First-principles data

With MACE-MPA-0 (machine-learned potential), we obtain for orthorhombic Bi2SeO6 (Ccce) a bulk modulus of 135 GPa. Calculations on monoclinic FePd4Ni4 (C2/m) (ε_biax = -1% in the (100) plane) with HSE06 yield an electronic DOS in a window of about ±0.2 eV centered on the Fermi energy of 0.323 states/eV per atom, a spin polarization P close to the Fermi level of -51.44 % and a largest local spin magnetic moment μ_spin of 3.676 μ_B. With r2SCAN+SOC, we obtain for HfV2N2 (Immm) (on the lattice of HfTi2N2) an electronic DOS in a window of about ±0.2 eV centered on the Fermi energy of 0.756 states/eV per atom. With MACE-MPA-0 (machine-learned potential), we obtain for trigonal TiCo2NiSi5 (P3m1) a lowest zone-centre optic mode frequency (negative when imaginary) of 95.27 1/cm. With HSE06, we obtain for monoclinic TlInS (C2/m) an electronic DOS in a window of about ±0.2 eV centered on the Fermi energy of 0.087 states/eV per atom. With r²SCAN, we obtain for hexagonal Mn2C (P63/mmc) a ΔHf of 0.19 eV per atom. Calculations on rhombohedral Fe3Ni (R-3m) with r²SCAN (remark: doubtful: two programs disagree under PBEsol) yield an electronic DOS in a window of about ±0.2 eV centered on the Fermi energy of 0.544 states/eV per atom. Calculations on rhombohedral Rh2Pd3 (R-3m) (uniaxial [1-100] strain of +1.6%) with r²SCAN yield an average Poisson strain of -0.513 %. As measured, Cd0.75Hg0.25Te (alloy, F-43m) has an optical gap of 1.03 eV (film, electrodeposited, annealed at 300 C, optical absorption). With GW (G0W0 from r2SCAN), we obtain for orthorhombic Cd3HgTe4 (Fmm2) (uniaxial [110] strain of +0.75%) a computed band gap of 1.12 eV. With LDA, we obtain for tetragonal Y4Ir3Au (P4/mmm) (remark: doubtful) an electronic DOS in a window of about ±0.2 eV centered on the Fermi energy of 0.466 states/eV per atom. With PET-OMat-S (machine-learned potential), we obtain for trigonal Nb10Sn7 (P-31m) a volume per atom of 19.9 Å3/atom. Calculations on triclinic FeGe2F6 (P-1) (-3% equibiaxial strain in (001), other strain components zero) with r2SCAN+rVV10 yield a largest local spin magnetic moment μ_spin of 3.706 μ_B.